Computed values

| crystal | symmetry | case | functional | remark | result | observed |
|---|---|---|---|---|---|---|
| zinc-blende ZnS | F-43m | - | HSE06 | - | mass density 4.053 g cm⁻³; mean nearest-neighbour distance 2.349 angstrom; lattice parameter along the a axis 5.425 angstrom; minimum distance from Zn to any other atom 2.349 angstrom | density = 4.09 g/cm³ (β, 300 K), a = 5.41 Å (cubic, 300 K) |
| MgCuAlTe₃ | Cm | - | HSE06 | - | mass density 4.646 g cm⁻³; mean nearest-neighbour distance 2.631 angstrom; lattice parameter along the a axis 14.50 angstrom; lattice constant b 4.355 angstrom; unit cell dimension c 6.232 angstrom; lattice parameter β (conventional cell) 115.3 deg | - |
| SmAgTe₂ | R-3m | - | PBEsol | - | mass density 7.507 g cm⁻³; mean nearest-neighbour distance 3.029 angstrom; lattice parameter along the a axis 4.473 angstrom; unit cell dimension c 19.66 angstrom; mean distance d_avg of the 6 nearest atoms from the Ag site 2.997 angstrom | - |
| LiScTaCoCu₂Al₃ | Pm | - | r2SCAN | - | mass density 6.135 g cm⁻³; mean nearest-neighbour distance 2.474 angstrom; lattice parameter along the a axis 6.237 angstrom; lattice constant b 3.839 angstrom; unit cell dimension c 6.342 angstrom; lattice parameter β (conventional cell) 117.0 deg | - |
| Hf₂TiPd₄Bi₄ | Pm | - | r2SCAN | - | mass density 11.37 g cm⁻³; mean nearest-neighbour distance 2.750 angstrom; lattice parameter along the a axis 7.415 angstrom; lattice constant b 4.426 angstrom; unit cell dimension c 7.420 angstrom; lattice parameter β (conventional cell) 91.56 deg | - |
| Sb2AuTe4 | P3m1 | - | r2SCAN+rVV10 | - | mass density 7.207 g cm⁻³; mean nearest-neighbour distance 2.863 angstrom; lattice parameter along the a axis 4.073 angstrom; unit cell dimension c 15.25 angstrom; mean distance d_avg of the 4 nearest atoms from the Au site 2.722 angstrom | - |
| SeS₂ | P6₃/mmc | - | r2SCAN+D3(BJ) | - | mass density 3.770 g cm⁻³; mean nearest-neighbour distance 2.562 angstrom; lattice parameter along the a axis 3.413 angstrom; unit cell dimension c 12.50 angstrom; minimum distance from Se to any other atom 2.562 angstrom | - |
| PSeCl | P2₁/m | - | rev-vdW-DF2 | - | mass density 3.536 g cm⁻³; mean nearest-neighbour distance 2.460 angstrom; lattice parameter along the a axis 6.142 angstrom; lattice constant b 3.607 angstrom; unit cell dimension c 6.164 angstrom; lattice parameter β (conventional cell) 90.32 deg | - |
| CaVIrGe₂ | I-4m2 | - | PBEsol | - | mass density 8.075 g cm⁻³; mean nearest-neighbour distance 2.603 angstrom; lattice parameter along the a axis 4.043 angstrom; unit cell dimension c 10.78 angstrom; mean distance d_avg of the 4 nearest atoms from the V site 2.472 angstrom | - |
| calcite-type InBO₃ | R-3c | - | r2SCAN | - | mass density 5.473 g cm⁻³; mean nearest-neighbour distance 1.538 angstrom; lattice parameter along the a axis 4.850 angstrom; unit cell dimension c 15.51 angstrom; mean distance d_avg of the 6 nearest atoms from the In site 2.174 angstrom | a = 4.823, c = 15.456 Å (calcite type) |
| SnTe2 | Pa-3 | started as Pbca | r2SCAN+rVV10 | - | mass density 5.791 g cm⁻³; mean nearest-neighbour distance 2.911 angstrom; lattice parameter along the a axis 7.541 angstrom; minimum distance from Sn to any other atom 3.178 angstrom | - |
| InSbO4 | Cmmm | - | r2SCAN | - | mass density 6.741 g cm⁻³; mean nearest-neighbour distance 2.004 angstrom; lattice parameter along the a axis 6.667 angstrom; lattice constant b 6.969 angstrom; unit cell dimension c 3.188 angstrom; mean distance d_avg of the 6 nearest atoms from the In site 2.147 angstrom | InSbO4 (monoclinic): density = 6.89 g/cm³ |
| Ta₆W₅Co | Immm | - | r2SCAN | - | mass density 17.41 g cm⁻³; mean nearest-neighbour distance 2.758 angstrom; lattice parameter along the a axis 4.531 angstrom; lattice constant b 6.399 angstrom; unit cell dimension c 13.58 angstrom; mean distance d_avg of the 8 nearest atoms from the Co site 2.762 angstrom | - |
| CoPt₃ | P4/nmm | - | PBEsol | - | mass density 19.16 g cm⁻³; mean nearest-neighbour distance 2.618 angstrom; lattice parameter along the a axis 2.713 angstrom; unit cell dimension c 15.16 angstrom; mean distance d_avg of the 12 nearest atoms from the Co site 2.586 angstrom | - |
| C₄N₄O₄Sn | P2₁/c | - | r2SCAN+D3(BJ) | - | mass density 2.533 g cm⁻³; mean nearest-neighbour distance 1.243 angstrom; lattice parameter along the a axis 11.24 angstrom; lattice constant b 7.286 angstrom; unit cell dimension c 9.217 angstrom; lattice parameter β (conventional cell) 94.85 deg | - |
| Zr4Co5Ag3Sn4 | P-43m | - | r2SCAN | - | mass density 8.915 g cm⁻³; mean nearest-neighbour distance 2.760 angstrom; lattice parameter along the a axis 6.476 angstrom; mean distance d_avg of the 8 nearest atoms from the Co site 2.790 angstrom | - |
| Mn₂Mo | C2/m | - | r2SCAN | doubtful | mass density 8.025 g cm⁻³; mean nearest-neighbour distance 2.581 angstrom; lattice parameter along the a axis 8.923 angstrom; lattice constant b 4.346 angstrom; unit cell dimension c 5.256 angstrom; lattice parameter β (conventional cell) 123.3 deg | - |
| CaCdSn | P6₃/mmc | - | PBEsol | - | mass density 5.871 g cm⁻³; mean nearest-neighbour distance 2.994 angstrom; lattice parameter along the a axis 4.856 angstrom; unit cell dimension c 7.513 angstrom; mean distance d_avg of the 3 nearest atoms from the Cd site 2.803 angstrom | - |
| Sn₄As₃P | Pm-3m | - | PBEsol | - | mass density 6.661 g cm⁻³; lattice parameter along the a axis 5.668 angstrom; mean distance d_avg of the 6 nearest atoms from the Sn site 2.834 angstrom | - |
| TaNi₃Si₂ | C2/m | - | r2SCAN | - | mass density 9.297 g cm⁻³; mean nearest-neighbour distance 2.284 angstrom; lattice parameter along the a axis 14.78 angstrom; lattice constant b 3.601 angstrom; unit cell dimension c 8.780 angstrom; lattice parameter β (conventional cell) 108.7 deg | - |
| InGa₃As₂Bi₂ | Pmm2 | - | r2SCAN | - | mass density 6.471 g cm⁻³; mean nearest-neighbour distance 2.591 angstrom; lattice parameter along the a axis 4.324 angstrom; lattice constant b 8.604 angstrom; unit cell dimension c 6.151 angstrom; mean distance d_avg of the 4 nearest atoms from the Bi site 2.738 angstrom | - |
| Nb₂PtSi₂ | Immm | - | PBEsol | - | mass density 9.627 g cm⁻³; mean nearest-neighbour distance 2.471 angstrom; lattice parameter along the a axis 3.763 angstrom; lattice constant b 5.208 angstrom; unit cell dimension c 7.692 angstrom; mean distance d_avg of the 15 nearest atoms from the Nb site 2.967 angstrom | - |
| Bi₂Sn₃Sb₆ | R3m | - | r2SCAN | - | mass density 7.324 g cm⁻³; mean nearest-neighbour distance 3.011 angstrom; lattice parameter along the a axis 4.412 angstrom; unit cell dimension c 60.71 angstrom; Sb-site bond distance averaged over the first neighbor shell 3.075 angstrom | - |
| SrCd₂H₆ | C2/m | - | HSE06 | - | mass density 3.331 g cm⁻³; mean nearest-neighbour distance 1.927 angstrom; lattice parameter along the a axis 12.49 angstrom; lattice constant b 4.373 angstrom; unit cell dimension c 8.454 angstrom; lattice parameter β (conventional cell) 136.6 deg | - |
| Ag₂MnGaSe₄ | Aem2 | - | PBEsol | - | mass density 5.643 g cm⁻³; mean nearest-neighbour distance 2.447 angstrom; lattice parameter along the a axis 8.189 angstrom; lattice constant b 8.241 angstrom; unit cell dimension c 11.45 angstrom | - |
| LiSr2AgP2 | Pmmn | - | r2SCAN | - | mass density 4.277 g cm⁻³; mean nearest-neighbour distance 2.748 angstrom | - |
| NbCo₃Si₅ | I-4m2 | - | r2SCAN | - | mass density 5.649 g cm⁻³; mean nearest-neighbour distance 2.344 angstrom; lattice parameter along the a axis 3.837 angstrom; unit cell dimension c 16.38 angstrom; mean distance d_avg of the 4 nearest atoms from the Nb site 2.403 angstrom | - |
| Fe₅SnAl₄ | P4/mmm | - | PBEsol | - | mass density 6.921 g cm⁻³; mean nearest-neighbour distance 2.496 angstrom; lattice parameter along the a axis 2.909 angstrom; unit cell dimension c 14.35 angstrom; mean distance d_avg of the 8 nearest atoms from the Sn site 2.600 angstrom | - |
| CsAuF4 | P4/mmm | - | r2SCAN | - | mass density 5.717 g cm⁻³; mean nearest-neighbour distance 2.248 angstrom; lattice parameter along the a axis 4.285 angstrom; unit cell dimension c 6.421 angstrom; mean distance d_avg of the 6 nearest atoms from the Au site 2.087 angstrom | - |
| VMo₂Mn₆Si₃ | C2/m | - | r2SCAN | - | mass density 7.830 g cm⁻³; mean nearest-neighbour distance 2.454 angstrom; lattice parameter along the a axis 8.122 angstrom; lattice constant b 5.638 angstrom; unit cell dimension c 6.347 angstrom; lattice parameter β (conventional cell) 106.6 deg | - |
| CoNi₃Ag₂ | P3m1 | - | PBEsol | - | mass density 9.912 g cm⁻³; mean nearest-neighbour distance 2.493 angstrom; lattice parameter along the a axis 2.622 angstrom; unit cell dimension c 12.69 angstrom; mean distance d_avg of the 12 nearest atoms from the Ag site 2.718 angstrom | - |
| LiAuF2 | R-3m | - | HSE06 | - | mass density 8.159 g cm⁻³; mean nearest-neighbour distance 2.041 angstrom; lattice parameter along the a axis 3.029 angstrom; unit cell dimension c 18.59 angstrom; F-site bond distance averaged over the first neighbor shell 2.037 angstrom | - |